[HSE06] YSc3Al4 in Im-3m: density of states within about 0.4 eV of the Fermi energy = 0.332 states/eV per atom, mixing enthalpy with respect to Pm-3m YAl and Pm-3m ScAl = 31.02 meV per atom
[vdW-DF2] hexagonal Mg2LaZn3 in P6/mmm, Cu atom occupying a Mg lattice site, 1 in 12: density of states within about 0.4 eV of the Fermi energy = 0.557 states/eV per atom
[r²SCAN] trigonal YCr2O6 in P-31m, Ti atom occupying a Cr lattice site, 1 in 6: density of states within about 0.4 eV of the Fermi energy = 0.334 states/eV per atom, spin polarization near the Fermi level = 100 %, total magnetization of the cell = 7 μ_B, maximum local spin moment = 1.519 μ_B
[OFR2] NbW2S4Te2 in P1: density of states within about 0.4 eV of the Fermi energy = 0.423 states/eV per atom
[PBEsol] monoclinic La2CuSi2 in C2/m: density of states within about 0.4 eV of the Fermi energy = 0.621 states/eV per atom
[TM] triclinic SrMg11Pt in P-1, neutral Pt-on-Mg antisite (next to 8 Mg and 2 Pt), 26-atom cell: density of states within about 0.4 eV of the Fermi energy = 0.499 states/eV per atom
[PBEsol] famatinite-type Cu3AsSe4, Te atom occupying a Se lattice site, 1 in 16: density of states within about 0.4 eV of the Fermi energy = 0.404 states/eV per atom
[LDA] triclinic Mg3In2Sn3 in P-1: density of states within about 0.4 eV of the Fermi energy = 0.406 states/eV per atom
[HSE06] L12 Ni3Sn in Pm-3m, Ca substituting for Sn, 1 in 8: density of states within about 0.4 eV of the Fermi energy = 0.568 states/eV per atom
[GFN1-xTB (tight binding)] rhombohedral NbWS4 in R3m, As atom occupying a S lattice site (site 3 of 8), 1 in 24: density of states within about 0.4 eV of the Fermi energy = 0.601 states/eV per atom
[r²SCAN] orthorhombic TiAl in Pmma, Zr atom occupying a Ti lattice site (next to 6 Al and 6 Ti), 1 in 16: density of states within about 0.4 eV of the Fermi energy = 0.925 states/eV per atom
[HSE06] tetragonal La8As5P in I-4, neutral vacancy on the La sublattice (3-fold site), 28-atom cell: density of states within about 0.4 eV of the Fermi energy = 0.663 states/eV per atom
[PBEsol] tetragonal Sc2HfRh9 in P4/mmm, Lu atom occupying a Sc lattice site, 1 in 8: density of states within about 0.4 eV of the Fermi energy = 0.941 states/eV per atom
[HSE06] Sc4Si3 in I-43d, neutral B interstitial, 28-atom cell: density of states within about 0.4 eV of the Fermi energy = 0.265 states/eV per atom
[HSE06+D3(BJ)] monoclinic TiMo2S6 in Cm, Bi atom occupying a Mo lattice site (site 2 of 2), 1 in 6: density of states within about 0.4 eV of the Fermi energy = 0.180 states/eV per atom
[WC] L12 TaCo3 in Pm-3m, Be substituting for Co, 16.7% Be: density of states within about 0.4 eV of the Fermi energy = 0.601 states/eV per atom
[BEEF-vdW] monoclinic Sn5Ge8Si in Cm, neutral vacancy on the Ge sublattice (site 1 of 8), 42-atom cell: density of states within about 0.4 eV of the Fermi energy = 0.184 states/eV per atom
[N12] monoclinic Zr5SnSb2 in C2/c, Zn atom occupying a Sn lattice site, 1 in 4: density of states within about 0.4 eV of the Fermi energy = 0.792 states/eV per atom
[LDA] hexagonal HfTa2AlC2 in P63/mmc, Ti atom occupying a Hf lattice site, 12.5% Ti: density of states within about 0.4 eV of the Fermi energy = 0.286 states/eV per atom
[AM05] Ti2InN MAX phase, Sb atom occupying a Ti lattice site, 1 in 16: density of states within about 0.4 eV of the Fermi energy = 0.563 states/eV per atom
[PBEsol] monoclinic Cu5AsSe6 in C2/m, neutral vacancy on the Se sublattice (site 1 of 2), 36-atom cell: density of states within about 0.4 eV of the Fermi energy = 0.433 states/eV per atom
[PBEsol] Sc2C in P-3m1, W substituting for Sc, 1 in 18: density of states within about 0.4 eV of the Fermi energy = 0.857 states/eV per atom
[r²SCAN] monoclinic ScHf5N6 in C2/m, neutral vacancy on the N sublattice (site 2 of 2), 36-atom cell: density of states within about 0.4 eV of the Fermi energy = 0.288 states/eV per atom
[PBEsol] PdAu2Zn2 in R-3m, neutral Au vacancy, 35-atom cell: density of states within about 0.4 eV of the Fermi energy = 0.254 states/eV per atom
[PBEsol] orthorhombic Au7CuIn2Sb2 in Fmmm, Zn atom occupying an Au lattice site (6-fold site), 1 in 14 (remark: doubtful): density of states within about 0.4 eV of the Fermi energy = 0.391 states/eV per atom
[r²SCAN] monoclinic Fe3Co4Ni5 in P2/m: density of states within about 0.4 eV of the Fermi energy = 0.652 states/eV per atom, spin polarization near the Fermi level = -58.92 %, maximum local spin moment = 3.057 μ_B
[HSE06] NbRhCo4 in F-43m (remark: doubtful: the cells may be in different spin or electronic states, so their differences needn't come from the stated change): density of states within about 0.4 eV of the Fermi energy = 0.474 states/eV per atom, spin polarization near the Fermi level = -47.69 %, maximum local spin moment = 2.138 μ_B
[r²SCAN] tetragonal Fe2CoPt3 in P4/mmm: density of states within about 0.4 eV of the Fermi energy = 0.654 states/eV per atom, spin polarization near the Fermi level = -55.22 %, maximum local spin moment = 3.180 μ_B
[HISS] V6RhPd in Pm-3, neutral C interstitial, 32-atom cell: density of states within about 0.4 eV of the Fermi energy = 0.640 states/eV per atom
[r2SCAN+SOC] rhombohedral Sc2Rh3Sn2 in R3m: density of states within about 0.4 eV of the Fermi energy = 0.399 states/eV per atom
[PBEsol] rhombohedral Y2Pd6Si in R-3m: density of states within about 0.4 eV of the Fermi energy = 0.356 states/eV per atom
[HISS] trigonal Au3In3BiSb2 in P3m1, Hg atom occupying an Au lattice site (next to 4 In and 4 Sb), 1 in 12: density of states within about 0.4 eV of the Fermi energy = 0.341 states/eV per atom